B2 O16 Pt1 S4(-111) surface (P-1, No. 2), O termination above BO by r2SCAN+rVV10 → γ_surf 0.41 J m-2
Bi2 Ca4 Te1 (I-42d, No. 122), neutral V_{Te} center, under tellurium-rich conditions by r2SCAN+rVV10 → formation energy before geometry optimization 4.44 eV, ΔM_net 0.0 μ_B
sapphire (Al2O3), Si_{Al}–Hf_{Al} complex by PBE0 (remark: Hf_Al–Si_Al(-4) can rearrange into a lower defect; some electrons of Hf_Al–Si_Al(-4) may be the host's own) → (4−/2−) CTL above the VBM 8.22 eV
Al4 O8 Si1 (C2/m, No. 12), Co_{Al} center, lattice site 4i, frac. coords [0.24, 0, 0.64] by r2SCAN with HSE06 band edges → unpaired-electron count n_unp at a net charge of +1 1, unpaired-electron count n_unp at a net charge of 0 0.00, unpaired-electron count n_unp at a net charge of -1 3, unpaired-electron count n_unp at a net charge of -2 2
CoSb3 skutterudite, neutral V_{Co} center, under cobalt-rich conditions by DFT-r2SCAN → E_f 2.50 eV
Ca4(CN2)N2 (Pnma), interstitial Cu by r2SCAN with HSE06 band edges (remark: further charges may be stable) → (2+/3+) CTL above the VBM 0.05 eV, (2+/3+) CTL below the CBM 2.74 eV, (+/2+) CTL above the VBM 0.28 eV, (+/2+) CTL below the CBM 2.51 eV, (−/+) CTL above the VBM 2.01 eV, (−/+) CTL below the CBM 0.77 eV
Hf1 O4 Zr1 (Pc, No. 7), Mg_{Hf}–Mg_{Hf} complex, ordered alloy by DFT-HSE06 (remark: the host may rearrange around Mg_Hf–Mg_Hf(0); the host may rearrange around Mg_Hf–Mg_Hf(-2)) → (2−/0) CTL above the VBM 1.35 eV, (2−/0) CTL below the CBM 4.24 eV
zircon LuVO4, Lu_{V} center by r2SCAN with HSE06 band edges → unpaired-electron count n_unp at a net charge of -1 1, unpaired-electron count n_unp at a net charge of -2 0.00
chalcopyrite CdSnAs2 (I-42d), O on As's site, in the growth that favours it most by r2SCAN+rVV10 with HSE06 band edges → defect formation energy at mid-gap 1.37 eV
ZrP2S6 (P42/m), Br on S's site, site 8k at 0.21 0.31 0.18 by r2SCAN with HSE06 band edges → unpaired-electron count n_unp at a net charge of +1 0.00, unpaired-electron count n_unp at a net charge of 0 1, unpaired-electron count n_unp at a net charge of -1 0.00
Bi2 Ca4 O1 (I4/mmm, No. 139), V_{O} center by r2SCAN+rVV10 with HSE06 band edges (remark: further charges may be stable) → (0/+) CTL above the VBM 0.79 eV, (0/+) CTL below the CBM 0.64 eV
Ti3SBr4Cl3 (P3) by DFT-HSE06 → calculated energy band gap of an isolated layer 2.41 eV